Computed values

* clean W(110), surface W atom (bonded to 10 W, and to N and Sn of the adsorbate; 0.2 Å above the adsorbate-free surface's top heavy atom; one of 2 alike) beside intact adsorbed Sn(NMe2)4, adsorbed at an areal density of 0.88/nm²: r2SCAN+rVV10 (remark: at best metastable, as a reacted form is lower) shortest W–W bond length 2.73 Å, max. W-W bond distance 3.33 Å, length of the W-N bond to the adsorbed species 2.23 Å, length of the W-Sn bond to the adsorbed species 2.94 Å